Calculated properties

Calculations on CdZnSnO₄ (space group Imma) with evGW0@PBEsol yield a computed direct gap Eg,dir of 1.847 eV.
Calculations on AgCNS (space group Pnnm) (+1.5% biaxial strain in the (001) plane, other dimensions held) with HSE06 yield a computed direct gap Eg,dir of 3.381 eV, a strain energy per atom of 0.602 meV per atom and a mean in-plane stress (negative in compression) of 0.260 GPa.
Calculations on HfTiSi₂S₈ (space group I4̄m2) (-2.25% uniaxial strain along [100]) with TASK yield a computed direct gap Eg,dir of 1.555 eV.
Calculations on RbMgAgTe2 (space group I-4m2) (on the lattice of CsMgAgTe2) with PBEsol+SOC yield a computed direct gap Eg,dir of 1.093 eV.
With r2SCAN, we obtain for K₂SrSnS₄ (space group I4̄2m) (-3% biaxial strain in the (001) plane) a computed direct gap Eg,dir of 2.942 eV.
With WC, we obtain for BaLuO6Cl (space group P312) a computed direct gap Eg,dir of 0.982 eV.
Calculations on CsAlH₂ (space group Cmcm) with HSE06 yield a computed direct gap Eg,dir of 1.411 eV.
With AM05, we obtain for BaBeSiO₄ (space group Cm) a computed direct gap Eg,dir of 4.907 eV.
With MN15-L, we obtain for Al₃P₂As (space group I4̄m2) (+1.5% biaxial strain in the (001) plane, other dimensions held) a computed direct gap Eg,dir of 2.284 eV.
With PBE0+SOC, we obtain for SrCaNI (space group P3̄m1) (-1.5% biaxial strain in the (0001) plane, other dimensions held) a computed direct gap Eg,dir of 3.741 eV.
With WC, we obtain for Ba₂AlSbO₆ (space group Fm3̄m) a computed direct gap Eg,dir of 1.542 eV.
Calculations on YRbO₂ (space group R3̄m) with HSE06 yield a computed direct gap Eg,dir of 2.316 eV and a median ħω of optical transitions of 10.99 eV.
With HSE12s, we obtain for wurtzite InN (space group P63mc) (+4.5% shear strain between [1-100] and [0001]) a computed direct gap Eg,dir of 0.729 eV. In the lab, unstrained InN (P63mc) shows a band gap of 0.7 eV (approximate).
With HSE06, we obtain for RbMgH₂F (space group P4/mmm) (+0.75% uniaxial strain along [110]) a computed direct gap Eg,dir of 4.990 eV, a strain energy per atom of 0.193 meV per atom and a σ (uniaxial, tension positive) of 0.594 GPa.
Calculations on LaLuInF₇ (space group Amm2) with HSE06 yield a computed direct gap Eg,dir of 5.472 eV.
Calculations on AgCuZnSiSe₄ (space group I4̄) with HSE06 yield a computed direct gap Eg,dir of 1.441 eV.